DFT results

With LAK on r2SCAN geometries, we obtain for bulk GaAs (F-43m) in which 1.56% of the gallium sites are occupied by tin (impurity density 3.4×10²⁰ cm⁻³) (neutral dopants in a periodic supercell, undoped r2SCAN lattice parameters, without SOC) (remark: not checked against measurements) a band velocity relative to the undoped band's (corrected for the array's band folding, at the Fermi surface) of 0.98, a spectral weight kept by the unfolded band (at the Fermi surface) of 98 %, a share of the band on Sn (at the Fermi surface) of 9.0 % and a share of the band on the replaced atom before doping (at the Fermi surface) of 0.9 %.
Calculations on the gas-phase dissociation SiH2(NMe3) → SiH(NMe3) + H with PBE0-D3(BJ)//ωB97X-D3(BJ) (remark: not checked against measurements) yield a bond dissociation energy at 0 K of 3.16 eV.
Calculations on wz-AlN with B on 16.7% of all cation sites, added plane by plane to adjacent (0001) layers (Al40B8N48 supercell, zero stress) with r2SCAN (remark: the same calculation in r2SCAN+rVV10 missed its lab check) yield an optical permittivity perpendicular to c of 4.29 and an optical permittivity along c of 4.42.
With HISS, we obtain for an H interstitial near the interface of pseudomorphic Al0.25Ga0.75N with GaN(0001) (0.1 Å into the Al0.25Ga0.75N from interface 2, the N face, (000-1), of GaN against Al0.25Ga0.75N, bonded to 1 Ga + 1 N at charge +1, bonded to 1 Al + 2 Ga at charge -1, Fermi level at the VBM of GaN, against H2 molecules) (remark: one site in one model; not checked against measurements) a formation energy (charge +1) of -1.10 eV, a formation energy (charge 0) of 3.10 eV and a formation energy (charge -1) of 5.36 eV.
With r2SCAN+rVV10, we obtain for the etch step SF4(g) → F (on 1 Ga) + SF3 (on 1 Ga and 1 N) (SF4 breaking its S-F bond) on adsorbate-free GaN(10-10) (cell area 0.99 nm²) a zero-point correction to the reaction energy (from the separated reactants to the product) of 0.00 eV.
Calculations on an O atom (bonded to 2 In and 2 Zn; 2.84 Å from the defect) at interstitial H (charge -1; as H on metal; nearest metals Zn at 1.7 Å, Zn at 1.7 Å, Zn at 2.9 Å, Ga at 3.0 Å and Zn at 3.3 Å) in amorphous mixed oxide of indium, gallium and zinc in the atomic proportions 1:3:6 with LAK on r2SCAN geometries (remark: such values missed their lab check; a learned potential made the glass; usually not the lowest form at this charge; includes a lasting rearrangement of the glass) yield a quadrupole coupling C_Q of ¹⁷O of 2.33 MHz.
With HSE06, we obtain for O_i in a-In-Ga-O (In:Ga = 1:5) (at a site where it rests at charge 0 as a peroxide ion, with O bonded to Ga at 1.97 Å, Ga at 2.01 Å, and O bonded to Ga at 1.95 Å, In at 2.23 Å, Fermi level at the conduction band minimum, against ½O2) (remark: a learned potential made the glass; not checked against measurements, and a related check on crystals missed; a single hole may be bound too weakly; one site in one model) a formation energy (charge -1) of 0.38 eV.
Calculations on the gas-phase ion-pair formation e⁻ + SiMe3(CF3) → SiMe3⁺ + CF3⁻ + e⁻ with ωB97M-V//ωB97X-D3(BJ) (remark: not checked against measurements) yield a thermochemical threshold energy at 0 K of 8.36 eV.
With B2GP-PLYP-D3(BJ)//ωB97X-D3(BJ), we obtain for the gas-phase dissociative ionization e⁻ + SnEtCl → SnEt⁺ + Cl + 2 e⁻ (remark: not checked against measurements) a thermochemical threshold energy at 0 K of 10.62 eV.
Calculations on an N atom (in C6H16HfN2; bonded to 2 C and Hf; one of 2 alike) of the adsorbed product of the step O-H* + O-Hf(NEtMe)3* → (O)2Hf(NEtMe)2* + HNEtMe (earlier: Hf(NEtMe)4 binds at O-H and loses NEtMe as HNEtMe) on hydroxylated (0001) surface of hexagonal La2O3 with 10.0 OH groups per nm² (θ = 0.83 nm⁻²) with PBEsol ΔSCF on r2SCAN+rVV10 geometries (remark: its lab check passed, but had no case like this; one of several forms of this termination; the surface is metastable, as it has a lower form; the product may have lower forms; a little less sure, as it converged slowly) yield a core-level N 1s binding energy (from the vacuum level of the adsorbate-free surface, calibrated to one measured line) of 401.09 eV.
With PBE0-D3(BJ), we obtain for the gas-phase reaction Al(CH3)2Cp → Al(CH3)Cp + CH3 (remark: not checked against measurements) a reaction enthalpy at 298 K of 310.4 kJ/mol and a reaction entropy at 298 K and 1 bar of 152 J/(mol K).
Calculations on N on O's site in amorphous In-Ga oxide (In:Ga = 2:1) (at an O site originally bonded to Ga at 1.90 Å, In at 2.03 Å, In at 2.18 Å, Fermi level at the conduction band minimum, against ½N2 and ½O2) with r2SCAN (remark: a learned potential made the glass; not checked against measurements, and a related check on crystals missed; a single hole may be bound too weakly; one site in one model) yield a formation energy (charge 0) of 4.66 eV.
With rev-vdW-DF2, we obtain for CH3CHO on the (111) surface of copper a zero-point energy change on adsorption of 0.03 eV, a net Bader charge on the adsorbate of 0.00 e, a work function change on adsorption (one adsorbate per 0.9 nm²) of -1.29 eV and a highest harmonic wavenumber of the adsorbate of 3062 cm-1.
With DD-r2SCAN, we obtain for Sc on In's site in bixbyite In2O3 (Ia-3) (on the In site with 6 O neighbours at a mean 2.19 Å, net spin 1 μB at charge +1 and 0 μB at charge 0) (remark: the host also self-traps holes; such values missed their lab check) a vertical photoionization energy (hole release from charge +1) of 1.99 eV.
With PBE0-D3(BJ), we obtain for the gas-phase reaction Ru(dmpd)2 + NH3 → Ru(dmpd)(NH2) + Hdmpd (dmpd: 2,4-dimethylpentadienyl) (remark: not checked against measurements) a reaction enthalpy at 298 K of 165.8 kJ/mol and a reaction entropy at 298 K and 1 bar of 88 J/(mol K).
Calculations on bulk SnO2 (P42/mnm) in which Sb substitutes for 4.17 mol% of the Sn (dopant density 1.1×10²¹ cm⁻³) (neutral dopants in a periodic supercell, undoped r2SCAN lattice parameters, without SOC) with r2SCAN (remark: the same calculation in HSE06 missed its lab check) yield an optical effective mass along c (undoped host with as many electrons in rigid bands) of 0.356 m_e and an optical effective mass perpendicular to c (undoped host with as many electrons in rigid bands) of 0.435 m_e.
With PBE0-D3(BJ)//ωB97X-D3(BJ), we obtain for the reaction S(O)H(g) + e⁻ → SH⁻(g) + O(g) (remark: not checked against measurements) a thermochemical threshold energy at 0 K of 2.05 eV.
Calculations on the initial uptake of (cyclopentadienyl)tris(dimethylamido)hafnium after the inhibitor benzotriazole (100 Pa; a layer with a one-molecule gap in each cell wherever it stays) on bare Cu(111) versus amorphous SiO2 with 4.1 OH per nm² (precursor at 10 Pa) with transition-state theory on rev-vdW-DF2//r2SCAN+rVV10 (no better than guessing on published processes) (remark: this method missed its lab check on sticking probabilities; first steps on ideal surfaces, not a film's selectivity; one patch of a glass that a learned potential made; the slab has a lower form; this approach missed its lab check on selectivity; uptake on Cu(111) is rough; uptake on SiO2 is rough) yield a log10 of the uptake rate on Cu(111) over that on SiO2 (150 °C) of -25.4, a log10 of the uptake rate on Cu(111) over that on SiO2 (250 °C) of -20.1 and a log10 of the uptake rate on Cu(111) over that on SiO2 (350 °C) of -16.5.
With r2SCAN, we obtain for an O atom (bonded to 3 In and 1 Zn; 3.70 Å from the defect) at an O vacancy holding one H (charge -1; as H on metal; the missing O was bonded to 2 Ga and 1 Zn; nearest metals Ga at 1.6 Å, Zn at 1.7 Å, Ga at 2.1 Å, Ga at 3.1 Å and Zn at 3.5 Å) in a-InGaZnO4 (cooling rate 3 K/ps) (remark: such values missed their lab check; a learned potential made the glass; it may ionize in a larger cell; metals trap two of the electrons, and in HSE06 such forms are almost never as stable as charge +1) a quadrupole coupling C_Q of ¹⁷O of -2.65 MHz and a field-gradient asymmetry η of 0.76.
With HSE06 on r2SCAN geometries, we obtain for an O atom (bonded to 2 Ga and 1 Zn; 2.23 Å from the defect) at interstitial H (charge -1; as H on metal; nearest metals Zn at 1.8 Å, In at 1.8 Å, Ga at 2.5 Å, Ga at 3.1 Å and In at 3.2 Å) in amorphous mixed oxide of indium, gallium and zinc in the atomic proportions 2:2:1 (remark: such values missed their lab check; a learned potential made the glass; usually not the lowest form at this charge) a quadrupole coupling C_Q of ¹⁷O of 5.80 MHz.
With r2SCAN + SOC, we obtain for hafnium indium carbide MAX phase (r2SCAN-relaxed structure) a product ρλ of resistivity and mean free path (constant mean free path, along a) of 15.3 ×10⁻¹⁶ Ω m², a product ρλ of resistivity and mean free path (constant mean free path, along c) of 71.5 ×10⁻¹⁶ Ω m² and a product ρλ of resistivity and mean free path (constant mean free path, from the conductivity's mean over directions) of 20.8 ×10⁻¹⁶ Ω m².
With LAK with a full core hole on r2SCAN geometries, we obtain for an O atom (neighbours Zn at 2.01 Å (which has 4 O), Zn at 2.04 Å (4 O), In at 2.09 Å (5 O), In at 2.12 Å (6 O)) in amorphous mixed oxide of indium, gallium and zinc in the atomic proportions 5:1:6 (undefected host, quenched structure no. 4, broadening width 1 eV, energies corrected to reproduce the experimental peak in ZnO) (remark: such values missed their lab check; a learned potential made the glass) an onset of the O K-edge absorption (where the cross-section reaches 0.25 Mb) of 531.75 eV, a centroid of the O K-edge absorption (over 528 to 548 eV) of 538.78 eV, a peak energy of the O K-edge absorption (1st of 3 peaks) of 534.1 eV, a peak energy of the O K-edge absorption (2nd of 3 peaks) of 539.6 eV and a peak energy of the O K-edge absorption (3rd of 3 peaks) of 545.6 eV.
With r2SCAN+rVV10//rev-vdW-DF2, we obtain for loss of one F atom from adsorbed SiH2F to the surface, forming SiH2* and F*, on Si-terminated Mo3Si(110) (remark: the same calculation in rev-vdW-DF2 missed its lab check) an activation barrier from the adsorbed reactant of 0.36 eV.
With r2SCAN+rVV10, we obtain for substitutional Si on the As site in ZB indium(III) arsenide a Bader charge of the Si atom (defect charge -1) of -0.44 e.
Calculations on the first transition state in the aqueous cleavage of the Si-Si bond of Si(SiH3)(SnH3)(OH)-SiH3 (a cluster model of SiGeSn) by F⁻ (3 further explicit waters, etchant at 1 mol/L, associative path; at this point: Si-F forms) with ωB97M-V/SMD//B3LYP-D4 yield a Si-Si Wiberg bond order (bond to the leaving group) of 0.94, an intrinsic atomic orbital charge on the central Si of 0.62 e, an intrinsic atomic orbital charge on the leaving Si of 0.36 e and a Si-F Wiberg bond order (forming bond) of 0.17.
With harmonic transition-state theory on r2SCAN+rVV10//rev-vdW-DF2, we obtain for the reaction Ti(CH3CH(CH3)O)2* + H* → Ti(CH3CH(CH3)O)* + CH3CH(CH3)OH* on Al-terminated Al3Ti(110) (remark: the same calculation in rev-vdW-DF2 missed its lab check on barriers; the saddle is only one stage's, and another may be higher; DFT didn't follow the whole path) a log10 of the backward rate constant in s⁻¹ (300 °C, per site at unit coverages) of 7.2.
Calculations on a surface O atom (bonded to H and Zr, and to C of the adsorbate; 0.7 Å above the adsorbate-free surface's top heavy atom) beside intact adsorbed hexafluoroacetylacetone (enol) on surface-hydroxylated m-ZrO2(-111) (4.5 OH_br/nm²) (θ = 0.75 nm⁻²) with r2SCAN on r2SCAN+rVV10 geometries (remark: at best metastable, as a reacted form is lower; a bond of the surface opens) yield a Bader charge of O (ground state) of -1.23 e and a Bader charge of O (with the core hole, counting its charge) of -0.79 e.
Calculations on MoCp(CO)2 adsorbed on Mo(110) with optB88-vdW//rev-vdW-DF2 (remark: the same calculation in rev-vdW-DF2 missed its lab check) yield a formation energy (against Mo(s), CH4(g), H2O(g) and H2(g)) of 4.79 eV.
With transition-state theory on rev-vdW-DF2//r2SCAN+rVV10, we obtain for H2 adsorbed on amorphous SiO2 (4.1 OH per nm²) that has undergone O-H* + WF6 → O-WF5* + HF (surface cell area 1.45 nm²) (remark: not checked against measurements; one patch of a glass that a learned potential made; the reference surface relaxed to a lower form; the slab has a lower form) a log10 of the rate constant of molecular desorption in s⁻¹ (250 °C) of 12.9, a log10 of the rate constant of molecular desorption in s⁻¹ (350 °C) of 12.9 and a log10 of the rate constant of molecular desorption in s⁻¹ (450 °C) of 12.8.
Calculations on the etch step (*N)2(*NH)Si(OH) + HF(g) + HF(g) → (*N)2SiF(OH)···*NH2 + HF(g) (HF adding across the Si-N back bond (to *NH), with a second HF as the proton's relay) on β-Si3N4(0001) (OH: 6.0 nm⁻², NH: 6.0 nm⁻²) (cell area 1.50 nm²) with transition-state theory on r2SCAN+rVV10 (remark: this method missed its lab check on barriers; a higher saddle may lie on the way; the products lie above the transition state; the surface is metastable, as it has a lower form) yield a log10 of the rate constant of crossing the barrier in s⁻¹ (from the adsorbed state, 25 °C) of -4.3, a log10 of the rate constant of crossing the barrier in s⁻¹ (from the adsorbed state, 250 °C) of 2.7 and a log10 of the rate constant of crossing the barrier in s⁻¹ (from the adsorbed state, 600 °C) of 6.3.
With HSE06, we obtain for Pt2MoSi3 (Pmc21) (r2SCAN-optimized geometry with lattice parameters a < c < b) a ballistic conductance per area (across the (001) plane) of 0.341 ×10¹⁵ S/m², a ballistic conductance per area (across the (100) plane) of 0.313 ×10¹⁵ S/m², a ballistic conductance per area (across the (010) plane) of 0.182 ×10¹⁵ S/m², a ballistic conductance per area (across the (110) plane) of 0.299 ×10¹⁵ S/m², a ballistic conductance per area (across the (101) plane) of 0.354 ×10¹⁵ S/m² and a ballistic conductance per area (across the (011) plane) of 0.304 ×10¹⁵ S/m².
Calculations on PF2 on the (0001) surface of cobalt with r2SCAN+rVV10//rev-vdW-DF2 (remark: the same calculation in rev-vdW-DF2 missed its lab check) yield a formation energy (against HF(g), PH3(g) and H2(g)) of -2.37 eV.